Crystal & Space group & System & Functional & Remark & Result & expt. \\
\hline
iridium tungsten oxide IrWO$_5$ & Amm2 & (1 1 0) surface plane, 5.5 Å film & DFT (r2SCAN) & - & density of states within about 0.2 eV of the Fermi level 0.548 states/eV per atom & - \\
As$_3$P & R-3m & (10-11) surface plane, 21.7 Å film & DFT-PBEsol & - & surface energy 0.39 J/m2 & - \\
Al$_3$In$_3$AsP$_5$ & Cm & - & r2SCAN+D3(BJ) & doubtful: it includes the strain energy of another functional's geometry & formation energy -0.52 eV/atom & - \\
high-pressure cubic PdF$_2$ & - & (0 0 1) surface plane, 10.5 Å film & DFT (r2SCAN) & doubtful: the cells may differ in a second way, such as a distortion that only some of them made, so their differences needn't come from the stated change & calculated smallest direct gap 0.561 eV & - \\
magnesium cadmium mercury telluride Mg$_2$CdHgTe$_4$ & Cm & (0 1 0) surface plane, 7.0 Å film & HSE06@PBE & - & calculated smallest direct gap 2.309 eV & - \\
Nb3S4 & P63/m & neutral S vacancy (6-fold site), 28-atom cell, S-rich & rev-vdW-DF2 & doubtful: it includes the strain energy of another functional's geometry & formation energy 3.68 eV & - \\
thenardite (Na$_2$SO$_4$) & Fddd & nitrogen substitutional on oxygen, 1 in 16 & r2SCAN+rVV10 & doubtful: it includes the strain energy of another functional's geometry & substitution energy 4.96 eV & - \\
intermetallic WMo & Cmmm & (0 1 0) surface plane, 9.0 Å film & DFT (r2SCAN) & - & density of states within about 0.2 eV of the Fermi level 0.792 states/eV per atom & - \\
intermetallic AuAl & Pnma & (0 0 1) surface plane, 9.4 Å film & WC & - & calculated band gap 0.00 eV & bulk AuAl (phase not stated): band gap = 0 eV (metallic, no gap) \\
scandium hafnium nitride ScHf$_3$N & Cmcm & - & LDA (VWN) & doubtful: the average over energy may be far from the value at the Fermi level itself, and can even change the other way & density of states within about 0.4 eV of the Fermi level 0.655 states/eV per atom & - \\
calcium magnesium antimonide CaMg$_2$Sb$_2$ & - & (0001) slab, about 8 Å thick, with Cd for the outermost Mg & DFT-PBE & - & electron affinity 3.36 eV & - \\
Al$_2$TeSe & R3m & 2D form, 2 layers & PBE+SOC & doubtful & electron affinity 3.66 eV & - \\
scandium tantalum carbide ScTaC$_2$ & R-3m & (11-20) surface plane, 6.3 Å film & DFT-PBEsol & - & work function 3.54 eV & - \\
tantalum niobium tungsten sulfide TaNbW$_2$S$_8$ & Pmm2 & - & r2SCAN+D3(BJ) & doubtful & density of states within about 0.4 eV of the Fermi level 0.319 states/eV per atom & - \\
Li$_3$PS$_2$Se$_2$ & Fmm2 & - & PET-OMAD-S (machine-learned potential) & - & formation energy -0.84 eV/atom & - \\
SnSiC$_2$ & I-42d & (1 1 0) surface plane, 10.1 Å film & DFT-PBE & - & surface energy 2.27 J/m2 & - \\